DFT results

formula & symmetry & system & method & remark & result \\
\hline
Ti & #194 & interstitial C atom, under 1 bar each of CH4 and H2, if no compound forms & r2SCAN+rVV10 on rescaled r2SCAN geometries & the same calculation in r2SCAN missed its lab check on heats of solution; beyond the dilute limit, so only a formal value & log10 of the solubility in C atoms per host atom (100 °C) 20.2; log10 of the solubility in C atoms per host atom (400 °C) 13.5; log10 of the solubility in C atoms per host atom (800 °C) 10.7 \\
Pt & #225 & interstitial C atom, under 1 bar each of CH4 and H2, if no compound forms & RPBE on rescaled r2SCAN geometries & the same calculation in r2SCAN missed its lab check on heats of solution; run without spin, though r2SCAN would give the crystal moments & log10 of the solubility in C atoms per host atom (100 °C) -29.6; log10 of the solubility in C atoms per host atom (400 °C) -14.0; log10 of the solubility in C atoms per host atom (800 °C) -6.6 \\
Al$_3$Ti & #139 & interstitial C atom, under 1 bar each of CH4 and H2, if no compound forms & r²SCAN & not checked against measurements & log10 of the solubility in C atoms per host atom (100 °C) -12.8; log10 of the solubility in C atoms per host atom (400 °C) -4.9 \\
RuSi & #221 & interstitial C atom, under 1 bar each of CH4 and H2, if no compound forms & r2SCAN+rVV10 on rescaled r2SCAN geometries & not checked against measurements & log10 of the solubility in C atoms per host atom (100 °C) -54.3; log10 of the solubility in C atoms per host atom (400 °C) -27.8; log10 of the solubility in C atoms per host atom (800 °C) -15.2 \\
AlNi$_3$ & #221 & interstitial C atom, under 1 bar each of CH4 and H2, if no compound forms & r2SCAN+rVV10 on rescaled r2SCAN geometries & not checked against measurements; run without spin, though r2SCAN would give the crystal moments; beyond the dilute limit, so only a formal value & log10 of the solubility in C atoms per host atom (100 °C) -1.9; log10 of the solubility in C atoms per host atom (400 °C) 0.9; log10 of the solubility in C atoms per host atom (800 °C) 2.4 \\